Calculated properties

1. Cd1 Pb4 S3 Se2 (space group I4/mmm), [001] axis strained by +2.4%, remaining dimensions unchanged: r2SCAN calculated smallest direct gap 0.966 eV
2. TiNBr (titanium nitride bromide) (space group R-3m), (0001)-plane biaxial strain: -0.75%: r2SCAN+rVV10 calculated smallest direct gap 1.420 eV
3. ordered Mg0.25Cd0.75S0.5Se0.5 (space group R3m), (0001)-plane biaxial strain: +2%: PBEsol (remark: doubtful: the gap is so narrow that the bands may be crossed or inverted) calculated smallest direct gap 0.272 eV
4. C5H5NO (space group P41212), at 4 GPa: HSE06+D3 calculated smallest direct gap 4.279 eV, hole mass (harmonic mean over directions) 2.459 m_e